Calculated properties

* AlGa<sub>4</sub>Ni<sub>3</sub>Y<sub>2</sub> (space group No. 115): r2SCAN meta-GGA shear modulus 42.4 GPa, Young's modulus 113 GPa, Poisson ratio 0.33, density 6.61 g/cm³, hydrostatic bulk modulus 113 GPa, universal anisotropy index 0.25
* NpAlBa<sub>2</sub>Te<sub>5</sub> (space group No. 36): r2SCAN+rVV10 volume 36.2 Å³/atom